Computed values

| Compound | Space group | Functional | Calculated direct band gap [eV] |
|---|---|---|---|
| SrPb2SnTe4 | P4/mmm | HSE06 hybrid DFT | 1.23 |